DFT results

Formula; Space group; System; Functional; Remark; Result; lab value
Si5 Sn1; P3m1; boron atom occupying a silicon lattice site (B(Si)) (site 1 of 10), 1 in 30; r2SCAN; -; "a-axis lattice constant 3.917 Å; lattice parameter c 19.63 Å; ⟨d⟩ from the doped site to its 4 NNs 2.245 Å; volumetric strain based on volume per atom -2.472 %"; -
Fe5Co2Ni; I4/mmm; -; PBEsol; -; "a-axis lattice constant 5.613 Å; lattice parameter c 5.606 Å"; -
fluorite-type cobalt disilicide; -; rhodium atom occupying a silicon lattice site (Rh(Si)), 1 in 16; r2SCAN; -; "a-axis lattice constant 5.335 Å; ⟨d⟩ from the doped site to its 4 NNs 2.332 Å; volumetric strain based on volume per atom 1.130 %"; -
V3Mn2Fe; P4/mmm; -; r2SCAN; doubtful; "a-axis lattice constant 2.980 Å; lattice parameter c 8.962 Å; ρ 6.645 g/cm^3; mean NN distance 2.574 Å; minimum distance between any two atoms 2.568 Å"; -
Bi1 Sb1 Te3; R3m; -; r²SCAN+D3(BJ); -; "a-axis lattice constant 4.335 Å; lattice parameter c 31.19 Å; ρ 7.003 g/cm^3; mean NN distance 3.059 Å; average interlayer spacing 10.40 Å"; -
As1 La6 Sb2 Te3; P-1; -; r2SCAN; -; "a-axis lattice constant 4.557 Å; unit cell dimension b 9.191 Å; lattice parameter c 10.25 Å"; -
Pd1 Rh5 Se8; F222; -; PBEsol; -; "a-axis lattice constant 10.21 Å; unit cell dimension b 10.25 Å; lattice parameter c 10.32 Å"; -
In2 La2 O1 Sc2; I4/mmm; lead atom occupying an indium lattice site (Pb(In)), 1 in 10; r2SCAN; -; "a-axis lattice constant 4.548 Å; lattice parameter c 16.85 Å; ⟨d⟩ from the doped site to its 9 NNs 3.257 Å; volumetric strain based on volume per atom 0.001 %"; -
Sc3NO3; P21/m; Cl substituting for O (site 3 of 3), 1 in 12; r2SCAN; -; "a-axis lattice constant 6.055 Å; unit cell dimension b 3.227 Å; lattice parameter c 8.661 Å; ⟨d⟩ from the doped site to its 5 NNs 2.477 Å; volumetric strain based on volume per atom 3.642 %"; -
Co8 Rh1 Ta3; P2/m; -; r2SCAN; -; "a-axis lattice constant 5.143 Å; unit cell dimension b 3.634 Å; lattice parameter c 8.116 Å"; -
Al1 Ir2 Zn1; P4/mmm; copper atom occupying an iridium lattice site (Cu(Ir)), 1 in 16; PBEsol; -; "a-axis lattice constant 2.981 Å; lattice parameter c 5.992 Å; ⟨d⟩ from the doped site to its 8 NNs 2.589 Å; volumetric strain based on volume per atom -0.203 %"; -
manganese aluminum (MnAl); Pm-3m; -; PBEsol; -; a-axis lattice constant 2.914 Å; a = 2.98 Å (CsCl type)
Ag1 Ga1 Sr2; P21/m; -; r2SCAN; -; "a-axis lattice constant 6.088 Å; unit cell dimension b 4.742 Å; lattice parameter c 9.060 Å"; -
As1 Ca4 Cl1 S2; I4/mmm; -; r2SCAN; -; "a-axis lattice constant 5.772 Å; lattice parameter c 11.70 Å"; -
Pd1 Si3 Sr1; I4mm; germanium atom occupying a silicon lattice site (Ge(Si)) (5-fold site), 1 in 27; r2SCAN; -; "a-axis lattice constant 4.307 Å; ⟨d⟩ from the doped site to its 5 NNs 2.627 Å; volumetric strain based on volume per atom 0.457 %"; -
Al3 As5 In5 P3; Pm; -; HSE06; -; "a-axis lattice constant 7.170 Å; unit cell dimension b 4.139 Å; lattice parameter c 13.59 Å"; -